Computed values

SnO2 (P4_2/mnm), rutile-type structure, in shear on (010) along [001], other stresses relaxed by DFT (r2SCAN) -> length of the most stretched Sn–O bond at 38.5% shear strain 2.216 Å, length of the most stretched Sn–O bond at 42% shear strain 2.246 Å, length of the most stretched Sn–O bond at 43.8% shear strain 2.261 Å, length of the most stretched Sn–O bond at 45.5% shear strain 2.282 Å, length of the most stretched Sn–O bond at 47.2% shear strain 2.310 Å, length of the most stretched Sn–O bond at 49% shear strain 2.356 Å